Simulation summary

DFT (r2SCAN) run on cubic Si in #227, Ge_Si at the 90° Shockley partial, Burgers vector 1/6⟨112⟩, line along ⟨110⟩, glide plane (111), core structure: glide set, with the single-period reconstruction, one defect per 15.4 Å of line (remark: this method missed its lab check) finished: segregation energy to the dislocation with EF at VBM + 0.08 eV, sign chosen so that positive means attraction = 0.09 eV, segregation energy to the dislocation with EF at VBM + 0.59 eV, sign chosen so that positive means attraction = 0.09 eV